Computed values

According to r²SCAN, Mo on Pb's site in Pb2ZrTiO6 (R3m) (on the 3a site with 9 O neighbours at a mean 2.77 Å) (remark: a lower state may be missing; the spin is unsure) has a Mo site-projected magnetic moment inside the PAW augmentation sphere, defect charge -2 of 1.78 μ_B and a Mo site-projected magnetic moment inside the PAW augmentation sphere, defect charge -3 of 1.07 μ_B.
According to r²SCAN, molybdenum substituting for silicon in Si2ON2 (No. 36) (remark: the spin is unsure) has a Mo site-projected magnetic moment inside the PAW augmentation sphere, defect charge 0 of 1.62 μ_B, a Mo site-projected magnetic moment inside the PAW augmentation sphere, defect charge -2 of 1.57 μ_B and a Mo site-projected magnetic moment inside the PAW augmentation sphere, defect charge -3 of 0.73 μ_B.
At the r²SCAN level, interstitial molybdenum in cubic AlP (remark: the spin is unsure; a lower state may be missing) shows a Mo site-projected magnetic moment inside the PAW augmentation sphere, defect charge +1 of 0.69 μ_B.
At the r²SCAN level, molybdenum substituting for zirconium in tetragonal ZrO2 (remark: the spin is unsure) shows a Mo site-projected magnetic moment inside the PAW augmentation sphere, defect charge -1 of 0.88 μ_B.